Simulation summary

Al$_{3}$SrB [#65]
functional: DFT (r2SCAN)
mean atomic volume: 19.6 Å³ per atom

HfCaO [#8]
functional: DFT (r2SCAN)
calculated band-gap energy: 0.00 eV

AlInSr$_{2}$O$_{5}$ [#14]
functional: DFT (r2SCAN)
ΔH$_{f}$: -2.83 eV/atom

GaFeB [#63]
functional: DFT (r2SCAN)
net magnetization: 0.58 Bohr magnetons per atom

BiCuNi2O6 [R3]
functional: r2SCAN+U+rVV10
calculated density: 7.59 g/cm³
energy relative to the most stable decomposition products: 27 meV per atom

Sr3Ni2H9 [P-3m1]
functional: DFT (r2SCAN)
ΔH$_{f}$: -0.51 eV/atom

Fr$_{2}$SbH [#63]
functional: r2SCAN+rVV10
compression modulus: 13 GPa

GaVO3 [R3c]
functional: r2SCAN+U
remark: not an altermagnet
degree of spin polarisation of a current flowing in the best direction: 0.00 %
maximal altermagnetic spin-splitting energy: 0.00 eV
mean altermagnetic band splitting: 0.000 eV

TlRuV$_{6}$ (1 0 0) [#200]
functional: DFT (r2SCAN)
specific surface energy: 2.23 J/m^2

AlGaAg$_{2}$S$_{4}$ [#82]
functional: the Wannier-Mott model (on r2SCAN's masses and permittivity)
remark: by the Wannier-Mott model
calculated exciton binding energy E$_{b}$ accounted for in the optical band gap: 0.07 eV

Zn$_{5}$Fe$_{7}$Ti$_{6}$ [#164], double counting: fixed, bands: r2scan, kelvin: 600
functional: r2SCAN+DMFT at 600 K with a fixed double counting, paramagnetic
charge gap of the paramagnetic DMFT solution: 0.0 eV
DMFT long-time local moment along one axis in the paramagnetic state, maximum over sites: 0.71 μB
maximum DMFT instantaneous local moment √⟨m_z²⟩: 1.92 μB

ZrAl$_{2}$MgN$_{4}$ [#7]
functional: DFT (r2SCAN)
calculated band-gap energy: 3.85 eV